Formula & System & Method & Remark & Result \\
\hline
bare, unpassivated (0001) surface of the α polymorph of Al$_2$O$_3$ & surface Al atom (bonded to 3 O, and to I of the adsorbate; 0.5 Å above the adsorbate-free surface's top heavy atom) beside reacted HI (split into I (on Al) and H (on O)), 0.73 nm⁻² coverage & r2SCAN ΔSCF on r2SCAN+rVV10 geometries & its lab check passed, but had no case like this; other products may be lower & Al 2p3/2 BE shift from the substrate signal -0.08 eV; Al 2p3/2 initial-state shift vs. the substrate line -0.16 eV; core-hole screening contribution to the Al 2p3/2 BE shift relative to the substrate signal 0.08 eV \\
AlN(10-10), with one NH2 on each top Al and one H on each top N & Al atom (in C2H5Al; bonded to C, and to 3 N of the surface) of the adsorbed product of the step N-H* + N-AlEt2* → (N)2AlEt* + C2H6 (earlier: AlEt3 monomer binds at N-H and loses Et as C2H6), coverage 1.08 per nm² & r2SCAN ΔSCF on r2SCAN+rVV10 geometries & not checked against measurements; the product may have lower forms & Al 2p3/2 BE shift vs. Al bonded to 3 C in AlEt3(g) -1.43 eV; initial-state part of the Al 2p3/2 shift (relative to Al bonded to 3 C in gaseous AlEt3) -0.13 eV; final-state (screening) part of the Al 2p3/2 shift (relative to Al bonded to 3 C in gaseous AlEt3) -1.30 eV \\
bare NiAl(110) & surface Al atom (bonded to 6 Ni and 4 Al, and to O of the adsorbate; 0.1 Å above the adsorbate-free surface's top heavy atom; one of 2 alike) beside intact adsorbed W(CO)6, coverage 1.08 per nm² & RPBE ΔSCF on r2SCAN+rVV10 geometries & its lab check passed, but had no case like this; at best metastable, as a reacted form is lower & Al 2p3/2 BE shift from the substrate signal 0.54 eV \\
clean (110) surface of RuAl & surface Al atom (bonded to 6 Ru and 2 Al, and to O of the adsorbate; level with the adsorbate-free surface's top heavy atom; one of 3 alike) beside reacted O3 (split into 3 × O (on Al and Ru)), 1.00 nm⁻² coverage & PBEsol ΔSCF on r2SCAN+rVV10 geometries & its lab check passed, but had no case like this; other products may be lower & Al 2p3/2 BE shift from the substrate signal 0.31 eV \\